Calculated properties

Q: What does r²SCAN+D3(BJ) give for TaF3Br in C2/m?
A: The G_Hill is 8.85 GPa, the modulus of elasticity (Hill average) is 22.60 GPa and the ν (Hill average) is 0.278.

Q: What does MACE-MPA-0 (machine-learned potential) give for In4GaAs5 in R-3m?
A: The G_Hill is 27.57 GPa, the modulus of elasticity (Hill average) is 72.43 GPa, the elastic stiffness constant C11 is 99.63 GPa, the elastic stiffness constant C12 is 42.59 GPa, the elastic stiffness constant C13 is 51.34 GPa and the elastic stiffness constant C33 is 92.50 GPa.

Q: What does PET-OMat-S (machine-learned potential) give for YAgCuIn in F-43m?
A: The G_Hill is 26.83 GPa, the modulus of elasticity (Hill average) is 72.11 GPa, the elastic stiffness constant C11 is 99.16 GPa, the elastic stiffness constant C12 is 65.86 GPa, the elastic stiffness constant C44 is 36.94 GPa and the ν (Hill average) is 0.344.

Q: What does r2SCAN meta-GGA give for AlF6Ir in R-3?
A: The G_Hill is 43.70 GPa, the modulus of elasticity (Hill average) is 103.7 GPa, the elastic stiffness constant C11 is 104.6 GPa, the elastic stiffness constant C12 is 0.52 GPa and the elastic stiffness constant C13 is 48.33 GPa.

Q: What does MACE-MPA-0 (machine-learned potential) give for BaSe2Te in P-421m?
A: The G_Hill is 13.63 GPa, the modulus of elasticity (Hill average) is 35.26 GPa, the elastic stiffness constant C11 is 43.82 GPa, the elastic stiffness constant C12 is 27.35 GPa, the elastic stiffness constant C13 is 15.72 GPa and the elastic stiffness constant C33 is 50.99 GPa.

Q: What does PET-OMAD-S (machine-learned potential) give for Ag5Sn4 in I4/mmm?
A: The G_Hill is 4.76 GPa, the modulus of elasticity (Hill average) is 13.98 GPa, the ν (Hill average) is 0.468, the polycrystalline longitudinal sound velocity is 2.935 km/s, the S-wave velocity of the polycrystalline material is 0.719 km/s and the elastic Debye temperature θ_D is 89.57 K.

Task: estimate the PET-OMat-S (machine-learned potential) result for Au7NiPd in P-31m.
Answer: G_Hill 20.85 GPa, modulus of elasticity (Hill average) 59.66 GPa, elastic stiffness constant C11 172.0 GPa, elastic stiffness constant C12 126.8 GPa, elastic stiffness constant C13 125.9 GPa and elastic stiffness constant C33 189.3 GPa

Task: estimate the MACE-MPA-0 (machine-learned potential) result for AlGaO3 in R3m.
Answer: G_Hill 97.38 GPa, modulus of elasticity (Hill average) 251.8 GPa, elastic stiffness constant C11 342.0 GPa, elastic stiffness constant C12 193.6 GPa, elastic stiffness constant C13 104.7 GPa and elastic stiffness constant C33 341.0 GPa

Task: estimate the MACE-MPA-0 (machine-learned potential) result for ThBi in Imma.
Answer: G_Hill 15.16 GPa, modulus of elasticity (Hill average) 42.31 GPa, Γ-point frequency of the computational cell's topmost phonon branch 108.0 cm^-1, ν (Hill average) 0.396, polycrystalline longitudinal sound velocity 2.696 km/s and S-wave velocity of the polycrystalline material 1.119 km/s

Q: What does optPBE-vdW give for PtSiTi in P-62m?
A: The G_Hill is 85.79 GPa, the modulus of elasticity (Hill average) is 222.2 GPa, the ΔE relative to Pnma is 40.77 meV atom⁻¹, the ν (Hill average) is 0.295, the polycrystalline longitudinal sound velocity is 5.469 km/s and the S-wave velocity of the polycrystalline material is 2.950 km/s.

Task: estimate the rev-vdW-DF2 result for SbN2F5 in Immm.
Answer: G_Hill 8.72 GPa, modulus of elasticity (Hill average) 22.08 GPa and ν (Hill average) 0.267

Task: estimate the SevenNet-0 (machine-learned potential) result for AsGa2In2Sb3 in R-3m.
Answer: G_Hill 16.72 GPa, modulus of elasticity (Hill average) 45.13 GPa, elastic stiffness constant C11 71.67 GPa, elastic stiffness constant C12 37.32 GPa, elastic stiffness constant C13 42.52 GPa and elastic stiffness constant C33 61.81 GPa

Q: What does MACE-MPA-0 (machine-learned potential) give for Cu9GeHg2 in P4/mmm (with the lattice vectors of Cu9Zn2Ge)?
A: The G_Hill is 52.53 GPa, the modulus of elasticity (Hill average) is 144.1 GPa, the elastic stiffness constant C11 is 219.4 GPa, the elastic stiffness constant C12 is 167.8 GPa, the elastic stiffness constant C13 is 171.1 GPa and the elastic stiffness constant C33 is 226.9 GPa.

Task: estimate the PET-OMat-S (machine-learned potential) result for MoSi2V5 in P-4m2.
Answer: G_Hill 92.28 GPa, modulus of elasticity (Hill average) 237.0 GPa, elastic stiffness constant C11 283.2 GPa, elastic stiffness constant C12 130.9 GPa, elastic stiffness constant C13 126.4 GPa and elastic stiffness constant C33 313.0 GPa

Task: estimate the DFT (PBEsol) result for dipotassium monoxide (K2O) in Pnma.
Answer: G_Hill 12.79 GPa, modulus of elasticity (Hill average) 32.98 GPa, ν (Hill average) 0.289, polycrystalline longitudinal sound velocity 4.045 km/s and S-wave velocity of the polycrystalline material 2.203 km/s

Q: What does SevenNet-l3i5 (machine-learned potential) give for Fe4GaNi2Sn in P-4m2 (remark: doubtful: it relaxed to a cell whose proportions differ from the given one's by over 8%)?
A: The G_Hill is 37.38 GPa, the modulus of elasticity (Hill average) is 103.7 GPa, the elastic stiffness constant C11 is 209.4 GPa, the elastic stiffness constant C12 is 96.54 GPa, the elastic stiffness constant C13 is 149.0 GPa and the elastic stiffness constant C33 is 167.7 GPa.